DFT results

When Al(N(CH3)2)(EtCp) adsorbed on Al-terminated NiAl(100) is calculated with rev-vdW-DF2 (remark: an adsorbate's ring lies on the surface, and has nearly left its metal), the d(C–N) in the adsorbate is 1.48 angstrom.